Calculated properties

[r²SCAN] one N atom replacing one O atom in amorphous In-Ga-Zn oxide (In:Ga:Zn atomic ratio 1:1:2), O site originally coordinated by Ga (1.90 Å), two Zn (2.08 and 2.25 Å) and In (2.09 Å) (remark: a learned potential made the glass; not checked against measurements, and a related check on crystals missed; one site in one model): transition level (+/-) above E_v = 0.04 eV
[PBE0-D3(BJ)] gas-phase reaction SiMe3(iBu) → SiMe3 + iBu: bond dissociation energy at 298 K (as an enthalpy) = 352.3 kJ mol⁻¹, entropy of reaction at 298 K and 1 bar = 191 J/(mol K)